Computed values

Compound & Space group & Theory & Remark & Result \\
\hline
orthorhombic WV3N4 & #35 & HSE12+SOC & - & mean atomic volume 8.7 A^3/atom \\
K2SnGeTe4 & Fmm2 & HSE06 & - & calculated minimum direct band gap 0.972 eV \\
Nb5Ru & P4/mmm & r2SCAN+rVV10 & doubtful: it includes the strain energy of another functional's geometry & formation enthalpy -0.14 eV per atom \\
tetragonal Ru2Ni & #139 & PBEsol+DMFT & - & largest long-lived d-shell local moment in the paramagnetic state 0.155 μ_B; largest unscreened (instantaneous) d-shell local moment 1.587 μ_B; quasi-particle mass in units of the bare band mass 1.417 \\